Calculated properties

Task: estimate the r2SCAN meta-GGA result for Ca3ScAg4 intermetallic (space group No. 123).
Answer: bare intraband plasma frequency ħω_p 5.41 eV, minimum Drude plasma frequency over polarization directions 5.10 eV, lowest plasmon energy ħω_pl 10.45 eV, plasmonic figure of merit −ε′/ε″ at 633 nm 0.99, fraction of incident sunlight absorbed by an opaque specimen 32 % and T_vis of a 10 nm film 50 %

Q: What does r2SCAN meta-GGA give for Mn3Rh intermetallic (space group No. 139)?
A: The bare intraband plasma frequency ħω_p is 2.81 eV, the minimum Drude plasma frequency over polarization directions is 2.24 eV, the lowest plasmon energy ħω_pl is 10.56 eV, the fraction of incident sunlight absorbed by an opaque specimen is 42 %, the T_vis of a 10 nm film is 16 % and the width of the energy range where the principal components of Re ε differ in sign is 0.00 eV.

Task: estimate the r2SCAN meta-GGA result for the iron cobalt nitride Fe6Co2N (space group No. 139).
Answer: bare intraband plasma frequency ħω_p 3.20 eV, minimum Drude plasma frequency over polarization directions 3.06 eV, lowest plasmon energy ħω_pl 16.00 eV, fraction of incident sunlight absorbed by an opaque specimen 42 %, T_vis of a 10 nm film 22 % and width of the energy range where the principal components of Re ε differ in sign 0.00 eV

Task: estimate the r2SCAN meta-GGA result for Y3Mg2RuIr2Zn (space group No. 38).
Answer: bare intraband plasma frequency ħω_p 2.94 eV, minimum Drude plasma frequency over polarization directions 2.74 eV, lowest plasmon energy ħω_pl 13.44 eV, plasmonic figure of merit −ε′/ε″ at 633 nm 0.03, fraction of incident sunlight absorbed by an opaque specimen 40 % and T_vis of a 10 nm film 18 %

Task: estimate the r2SCAN meta-GGA result for Zr4CrZn3 intermetallic (space group No. 123).
Answer: bare intraband plasma frequency ħω_p 2.67 eV, minimum Drude plasma frequency over polarization directions 1.65 eV, lowest plasmon energy ħω_pl 15.50 eV, fraction of incident sunlight absorbed by an opaque specimen 45 %, T_vis of a 10 nm film 21 % and width of the energy range where the principal components of Re ε differ in sign 0.00 eV

Q: What does r2SCAN meta-GGA give for SrIrIn6 intermetallic (space group No. 51)?
A: The bare intraband plasma frequency ħω_p is 3.64 eV, the minimum Drude plasma frequency over polarization directions is 3.11 eV, the lowest plasmon energy ħω_pl is 12.17 eV, the plasmonic figure of merit −ε′/ε″ at 633 nm is 0.32, the fraction of incident sunlight absorbed by an opaque specimen is 36 % and the T_vis of a 10 nm film is 19 %.

Task: estimate the r2SCAN meta-GGA result for the lanthanum palladium platinum silicide La2PdPtSi4 (space group No. 38).
Answer: bare intraband plasma frequency ħω_p 4.41 eV, minimum Drude plasma frequency over polarization directions 3.24 eV, lowest plasmon energy ħω_pl 15.37 eV, plasmonic figure of merit −ε′/ε″ at 633 nm 0.02, fraction of incident sunlight absorbed by an opaque specimen 45 % and T_vis of a 10 nm film 30 %

Task: estimate the r2SCAN meta-GGA result for Ni2GaSi (space group P4/mmm).
Answer: bare intraband plasma frequency ħω_p 6.20 eV, minimum Drude plasma frequency over polarization directions 5.15 eV, lowest plasmon energy ħω_pl 19.22 eV, plasmonic figure of merit −ε′/ε″ at 633 nm 0.12, fraction of incident sunlight absorbed by an opaque specimen 40 % and T_vis of a 10 nm film 26 %

Q: What does r2SCAN meta-GGA give for CaCu (space group Cmcm)?
A: The bare intraband plasma frequency ħω_p is 4.98 eV, the minimum Drude plasma frequency over polarization directions is 3.96 eV, the lowest plasmon energy ħω_pl is 6.35 eV, the plasmonic figure of merit −ε′/ε″ at 633 nm is 0.69, the fraction of incident sunlight absorbed by an opaque specimen is 32 % and the T_vis of a 10 nm film is 41 %.

Q: What does r2SCAN meta-GGA give for the neptunium manganese silicide NpMn2Si2 (space group No. 139)?
A: The bare intraband plasma frequency ħω_p is 1.58 eV, the lowest plasmon energy ħω_pl is 16.30 eV, the fraction of incident sunlight absorbed by an opaque specimen is 48 %, the T_vis of a 10 nm film is 24 % and the average interband contribution to Im(ε) in the 800–2500 nm range is 31.

Task: estimate the r2SCAN meta-GGA result for Ti2MnNiIr2Ga2 (space group No. 115).
Answer: bare intraband plasma frequency ħω_p 2.32 eV, minimum Drude plasma frequency over polarization directions 1.68 eV, lowest plasmon energy ħω_pl 16.67 eV, fraction of incident sunlight absorbed by an opaque specimen 47 %, T_vis of a 10 nm film 19 % and width of the energy range where the principal components of Re ε differ in sign 0.00 eV

Task: estimate the r2SCAN meta-GGA result for YZrRu4 intermetallic (space group No. 216).
Answer: bare intraband plasma frequency ħω_p 2.88 eV, lowest plasmon energy ħω_pl 10.38 eV, plasmonic figure of merit −ε′/ε″ at 633 nm 0.33, fraction of incident sunlight absorbed by an opaque specimen 30 %, T_vis of a 10 nm film 8 % and average interband contribution to Im(ε) in the 800–2500 nm range 67

Q: What does r2SCAN meta-GGA give for Ag4ZnAl2 intermetallic (space group No. 166)?
A: The bare intraband plasma frequency ħω_p is 7.87 eV, the minimum Drude plasma frequency over polarization directions is 7.37 eV, the plasmonic figure of merit −ε′/ε″ at 633 nm is 1.5, the fraction of incident sunlight absorbed by an opaque specimen is 22 %, the T_vis of a 10 nm film is 37 % and the width of the energy range where the principal components of Re ε differ in sign is 0.00 eV.

Q: What does r2SCAN meta-GGA give for TiPd14Sn (space group P4/mmm)?
A: The bare intraband plasma frequency ħω_p is 3.83 eV, the minimum Drude plasma frequency over polarization directions is 3.37 eV, the plasmonic figure of merit −ε′/ε″ at 633 nm is 0.53, the fraction of incident sunlight absorbed by an opaque specimen is 31 %, the T_vis of a 10 nm film is 19 % and the width of the energy range where the principal components of Re ε differ in sign is 0.00 eV.

Q: What does r2SCAN meta-GGA give for NbPt5Cu intermetallic (space group No. 123)?
A: The bare intraband plasma frequency ħω_p is 4.36 eV, the minimum Drude plasma frequency over polarization directions is 3.80 eV, the fraction of incident sunlight absorbed by an opaque specimen is 41 %, the T_vis of a 10 nm film is 10 %, the width of the energy range where the principal components of Re ε differ in sign is 0.00 eV and the average interband contribution to Im(ε) in the 800–2500 nm range is 30.

Task: estimate the r2SCAN meta-GGA result for Y3Cu2In9 (space group Immm).
Answer: bare intraband plasma frequency ħω_p 3.77 eV, minimum Drude plasma frequency over polarization directions 2.92 eV, lowest plasmon energy ħω_pl 12.07 eV, plasmonic figure of merit −ε′/ε″ at 633 nm 0.20, fraction of incident sunlight absorbed by an opaque specimen 36 % and T_vis of a 10 nm film 17 %